Calculated properties

Crystal & Theory & Remark & log10 rate constant (cm3 molecule-1 s-1, 100 °C, high-P limit) & log10 rate constant (cm3 molecule-1 s-1, 200 °C, high-P limit) & log10 rate constant (cm3 molecule-1 s-1, 300 °C, high-P limit) & log10 rate constant (cm3 molecule-1 s-1, 400 °C, high-P limit) \\
\hline
gas-phase reaction WF6 + CH3CH2OH → W(CH3CH2O)F5 + HF & transition-state theory with Eckart tunneling on PBE0-D3(BJ)//ωB97X-D3(BJ) & the same calculation in ωB97M-V missed its lab check on rates & -21.8 & -20.3 & -19.3 & -18.6 \\
ligand redistribution IrCl3(g) + SiH2I2(g) → IrCl2I(g) + SiH2ClI(g) & transition-state theory with Eckart tunneling on CCSD(T)//ωB97X-D3(BJ) & not checked against measurements; overstated, as the saddle lies below the reactants; strong spin-orbit coupling is left out; its basis overbinds saddles with such heavy atoms, so the barrier is probably too low & -10.1 & -11.1 & -11.8 & -12.4 \\